First-principles data

LAK predicts that a neutral gallium-on-indium antisite (next to 3 As and 1 Sb) in Ga3In2AsSb4 (space group #8) (30-atom simulation cell) has a calculated E_gap (HOMO-LUMO) of 0.000 eV.